Computed values

crystal & space group & system & theory & mean NN distance [Å] & separation of the film's two opposite outermost atomic planes [Å] & minimum nearest-neighbour distance [Å] \\
\hline
ScAlN$_2$ & R-3m & (11-20)-oriented surface, 6.0 Å thick film & PBEsol & 1.969 & 4.607 & 1.901 \\